1. Mo-Ru-Ga compound Mo6RuGa (space group Pm-3, No. 200): r²SCAN average QTAIM atomic volume of Mo 15.2 Å3, average QTAIM atomic volume of Ru 16.9 Å3, average QTAIM atomic volume of Ga 13.7 Å3
2. Sc-Fe-Rh-Ir compound ScFeRhIr (space group F-43m, No. 216): r²SCAN colour parameter L* 79, color coordinate a* 2, color parameter b* 0.00, C*ab 2